Computed values

gaseous CHF2CF2CHF2, name: 1,1,2,2,3,3-hexafluoropropane | binary-encounter-Bethe (BEB) theory on G0W0 levels//ωB97X-D3(BJ) (remark: this method missed its lab check) | σ_max (total electron-impact ionization) 12.1 Å²
gaseous In(allyl)Me2, name: (allyl)dimethylindium | binary-encounter-Bethe (BEB) theory on G0W0 levels//ωB97X-D3(BJ) (remark: this method missed its lab check) | σ_max (total electron-impact ionization) 19.7 Å²
gaseous BMe2(CH2tBu), name: dimethyl(neopentyl)borane | binary-encounter-Bethe (BEB) theory on Hartree-Fock orbitals with an ωB97M-V threshold (remark: this method missed its lab check) | σ_max (total electron-impact ionization) 21.0 Å²
gaseous InHI, name: hydridoiodoindium | binary-encounter-Bethe (BEB) theory on Hartree-Fock orbitals with an ωB97M-V threshold (remark: this method missed its lab check) | σ_max (total electron-impact ionization) 10.1 Å²
gaseous RuCpEt(CO)2, name: dicarbonyl(cyclopentadienyl)(ethyl)ruthenium | binary-encounter-Bethe (BEB) theory on G0W0 levels//ωB97X-D3(BJ) (remark: not checked against measurements) | σ_max (total electron-impact ionization) 30.5 Å² | incident electron energy at maximum ionization cross section 76 eV
gaseous BH2Me, name: methylborane | binary-encounter-Bethe (BEB) theory on Hartree-Fock orbitals with an ωB97M-V threshold (remark: this method missed its lab check) | σ_max (total electron-impact ionization) 5.69 Å²
gaseous AlCpCl2, name: dichloro(cyclopentadienyl)aluminium | binary-encounter-Bethe (BEB) theory on Hartree-Fock orbitals with an ωB97M-V threshold (remark: this method missed its lab check) | σ_max (total electron-impact ionization) 18.8 Å²
gaseous CH2Br, name: bromomethyl radical | binary-encounter-Bethe (BEB) theory on Hartree-Fock orbitals with an ωB97M-V threshold (remark: this method missed its lab check) | σ_max (total electron-impact ionization) 6.73 Å²